| Compound | Symmetry | System | Method | Result |
|---|---|---|---|---|
| Y8CSe3S4 | R-3m | neutral point defect V_Y (next to 3 S and 3 Se), 32-atom cell | LDA | average DOS within approximately ±0.4 eV of the Fermi level 0.350 states/eV per atom |
| YPt2Ga | - | (10-10) film, about 11 Å thick (on the ordered crystal's own axes), with Pd for the outermost Pt | HSE06 | average DOS within approximately ±0.2 eV of the Fermi level 0.446 states/eV per atom |